Simulation summary

At the BEEF-vdW on rev-vdW-DF2 geometries level, an ordered monolayer of the thiol C12H23F3S (R-SH → RS* + ½ H2, R = 12,12,12-trifluorododecyl) on clean molybdenum (110) surface (Γ = 4.77 molecules nm⁻², 1/cell) (remark: not checked against measurements) shows a reaction energy per molecule (from the uncoated surface and the gas, negative if favourable) of -2.88 eV and a work function of the uncoated surface of 4.79 eV.
At the HSE06 level, cobalt replacing gallium in Ga1 In1 O4 Zn1 (R3m) (ordered structure, neutral charge state, 2 unpaired electrons) shows an on-site force constant of Co (softest direction) of 19.9 eV/Å², an on-site force constant of Co (intermediate direction) of 19.9 eV/Å² and an on-site force constant of Co (stiffest direction) of 25.6 eV/Å².